DFT results

Mg$_\text{B}$–H$_\text{i}$ in hexagonal BN (at the measured lattice, charge +1, spin 1/2, about C1 symmetry, nucleus: N with 2 B at 1.44 Å and 1 Mg at 2.00 Å, with the most spin) was studied in HSE06 hybrid DFT, where its isotropic hyperfine parameter A$_{iso}$ of ¹⁴N equals 34.1 MHz, its ¹⁴N dipolar HFCC A$_{dip}$ (A∥ = A$_{iso}$ + 2A_dip) equals 29.8 MHz, its ¹⁴N NQCC equals 3.52 MHz, its η$_{EFG}$ equals 0.48, its spin-up minus spin-down electron count in the atom's Voronoi cell equals 0.573 electrons and its PAW-sphere s spin population of the atom equals 0.020 electrons.

In on Ga's site next to a vacancy of Ga in wurtzite GaN [P63mc] (charge -1, spin 1, about Cs symmetry, nucleus: N with 2 Ga at 1.85 Å and 1 In at 2.04 Å, 3.3 Å from the atom with the most spin) was studied in HSE06 hybrid DFT, where its isotropic hyperfine parameter A$_{iso}$ of ¹⁴N equals 7.92 MHz, its ¹⁴N dipolar HFCC A$_{dip}$ (A∥ = A$_{iso}$ + 2A_dip) equals 2.46 MHz, its ¹⁴N NQCC equals -1.34 MHz, its η$_{EFG}$ equals 0.12, its spin-up minus spin-down electron count in the atom's Voronoi cell equals 0.104 electrons and its PAW-sphere s spin population of the atom equals 0.007 electrons.

Within HSE06 hybrid DFT, the Sr$_\text{Al}$ defect in wurtzite AlN (charge 0, spin 1/2, about Cs symmetry, nucleus: N with 4 Al at 1.85 to 1.90 Å, 2.73 Å from the atom with the most spin, mean of 2 alike) is found to have an isotropic hyperfine parameter A$_{iso}$ of ¹⁴N of 4.13 MHz, a ¹⁴N dipolar HFCC A$_{dip}$ (A∥ = A$_{iso}$ + 2A_dip) of 3.10 MHz, a ¹⁴N NQCC of -0.15 MHz, a η$_{EFG}$ of 0.67, a spin-up minus spin-down electron count in the atom's Voronoi cell of 0.052 electrons and a PAW-sphere s spin population of the atom of 0.002 electrons.

Within r²SCAN on HSE06 geometries, the Bi$_\text{Si}$ defect in β-Si$_3$N$_4$ (charge 0, spin 1/2, about Cs symmetry, nucleus: N with 2 Si at 1.67 to 1.69 Å and 1 Bi at 2.11 Å, with the most spin, mean of 2 alike) (remark: this charge is never the stable one; in a test radical the isotropic part was over 25% off the all-electron value) is found to have an isotropic hyperfine parameter A$_{iso}$ of ¹⁴N of 60.7 MHz and a ¹⁴N dipolar HFCC A$_{dip}$ (A∥ = A$_{iso}$ + 2A_dip) of 12.1 MHz.